We ran HSE06 on the (10-11) surface of MgZnMnF6 (space group P-31c) (ending in F over F and Mg, from the bulk band edges) and found that its CBM depth below vacuum is 2.01 eV.
We ran HSE06 on the (110) facet of strontium hexafluorozirconate (SrZrF6) (space group Cmme, no. 67) (terminated by F over F and F, from the bulk band edges) and found that its ionization potential is 10.48 eV.